Simulation summary

Crystal & Space group & Case & Theory & Remark & Result \\
\hline
trigonal ordered W$_{0.5}$Mo$_{0.5}$S$_{2}$ & P$\bar{3}$m1, No. 164 & $\mathrm{Nb_{W}}$, at the defect's most favorable μ limit & r²SCAN+rVV10 with HSE06 band edges & - & defect formation energy of the 0 charge state for E$_{F}$ at the valence band edge 0.33 eV; defect formation energy of the -1 charge state for E$_{F}$ at the valence band edge 0.42 eV \\
In7AlP8 & F-43m & interstitial H, in the growth that favours it most & r²SCAN+rVV10 with HSE06 band edges & - & defect formation energy of the +1 charge state for E$_{F}$ at the valence band edge 0.82 eV; defect formation energy of the -1 charge state for E$_{F}$ at the valence band edge 3.09 eV \\
Cd2Sn2AsP3 & C2 & P vacancy, site 4c at 0.25 0.26 0.74, in the growth that favours it most & r²SCAN+rVV10 with HSE06 band edges & further charges may be stable & defect formation energy of the 0 charge state for E$_{F}$ at the valence band edge 1.38 eV; defect formation energy of the -1 charge state for E$_{F}$ at the valence band edge 2.11 eV; defect formation energy of the -2 charge state for E$_{F}$ at the valence band edge 3.64 eV \\
tetragonal MgBeSe$_{2}$ & I$\bar{4}$2d, No. 122 & $\mathrm{Li_{Mg}}$, at the defect's most favorable μ limit & r²SCAN with HSE06 band edges & further charges may be stable & defect formation energy of the +1 charge state for E$_{F}$ at the valence band edge 1.23 eV; defect formation energy of the 0 charge state for E$_{F}$ at the valence band edge 0.82 eV; defect formation energy of the -1 charge state for E$_{F}$ at the valence band edge 1.60 eV \\